In3BN4 (P-43m); DFT-PBEsol (remark: doubtful); density of states N(E) averaged over approximately EF ± 0.4 eV: 0.024 states/eV per atom